Computed values

HfTaN in C2/m, no. 12 by r²SCAN → average Bader volume of Hf 13.6 Å3, average Bader volume of Ta 18.3 Å3, average Bader volume of N 10.8 Å3
CoRhSb2 in P-3m1 by r²SCAN → average Bader volume of Co 12.5 Å3, average Bader volume of Rh 18.0 Å3, average Bader volume of Sb 20.6 Å3
C₆H₁₁N₂O₄P in C222₁, no. 20 by r2SCAN+rVV10 → average Bader volume of C 7.3 Å3, average Bader volume of H 6.2 Å3, average Bader volume of P 3.8 Å3, average Bader volume of O 16.5 Å3, average Bader volume of N 14.7 Å3
Ba2Ag3Zn in Fmmm by r²SCAN → average Bader volume of Ba 29.4 Å3, average Bader volume of Ag 30.8 Å3, average Bader volume of Zn 25.4 Å3
HfVFe₄ in F4̄3m, no. 216 by r²SCAN → average Bader volume of Hf 13.9 Å3, average Bader volume of V 12.3 Å3, average Bader volume of Fe 13.9 Å3
YBi3Se6 in P21/m by r2SCAN+rVV10 → average Bader volume of Y 15.6 Å3, average Bader volume of Bi 24.5 Å3, average Bader volume of Se 32.3 Å3
ScV₆Sn₆ in P6/mmm, no. 191 by r²SCAN → average Bader volume of Sc 12.2 Å3, average Bader volume of V 12.8 Å3, average Bader volume of Sn 24.4 Å3
BaSr3Mg in C2/m by r²SCAN → average Bader volume of Ba 59.7 Å3, average Bader volume of Sr 42.6 Å3, average Bader volume of Mg 63.6 Å3
KAgBiCl5 in C2/c by r2SCAN+rVV10 → average Bader volume of K 22.4 Å3, average Bader volume of Ag 24.1 Å3, average Bader volume of Bi 20.5 Å3, average Bader volume of Cl 33.4 Å3
Ti₂Co₂RhIrSi₂ in P4̄m2, no. 115 by r²SCAN → average Bader volume of Ti 8.7 Å3, average Bader volume of Co 11.7 Å3, average Bader volume of Rh 17.5 Å3, average Bader volume of Ir 20.0 Å3, average Bader volume of Si 12.6 Å3
In₅Sn₄Bi₂ in C2/m, no. 12 by r²SCAN → average Bader volume of In 26.4 Å3, average Bader volume of Sn 28.2 Å3, average Bader volume of Bi 33.9 Å3
Ba2Ga7Si in P-4m2 by r²SCAN → average Bader volume of Ba 25.8 Å3, average Bader volume of Ga 21.0 Å3, average Bader volume of Si 23.0 Å3
KHgPuSe₃ in Cmcm, no. 63 by r2SCAN+rVV10 → average Bader volume of K 21.9 Å3, average Bader volume of Hg 24.1 Å3, average Bader volume of Pu 21.3 Å3, average Bader volume of Se 35.2 Å3
Sr₂Ga₃Ge₄ in Cmce, no. 64 by r²SCAN → average Bader volume of Sr 18.6 Å3, average Bader volume of Ga 18.6 Å3, average Bader volume of Ge 25.2 Å3
Zr₇Zn in P4/mmm, no. 123 by r²SCAN → average Bader volume of Zr 21.8 Å3, average Bader volume of Zn 23.3 Å3
Y2AgGa3 in Fmmm by r²SCAN → average Bader volume of Y 16.4 Å3, average Bader volume of Ag 24.2 Å3, average Bader volume of Ga 22.7 Å3